Calculated properties

When BaSrO2 (P4/mmm) (at 6 GPa) is calculated with GW (G0W0@PBE), the computed band-gap energy is 3.30 eV.